r2SCAN run on Nb₆IrSn intermetallic [Pm3̄, cubic], substitutional lead on the tin site, site fraction 1/4 finished: density of states within about 0.4 eV of the Fermi energy = 0.994 states/eV per atom
HSE06 run on BaLa2PdO5 [P4/mbm], In substituting for Pd, 1 in 4 finished: theoretical widest DOS gap near the Fermi level EF = 1.813 eV, theoretical gap between the highest occupied and lowest unoccupied levels = 1.813 eV, net spin magnetic moment per cell = 1 Bohr magnetons, largest on-site spin moment = 0.710 Bohr magnetons
MACE-MPA-0 (machine-learned potential) run on Ca₂AlNbO₆ (calcium aluminum niobium oxide) [P2₁/c, monoclinic], (010) slab, 5.4 Å thin film (remark: doubtful) finished: surface energy γ = 0.99 J/m^2
LDA run on YSc2Te4 [C2/m], (001) surface, 12.8 Å film (remark: doubtful: it includes the strain energy of another functional's geometry) finished: surface energy γ = 0.96 J/m^2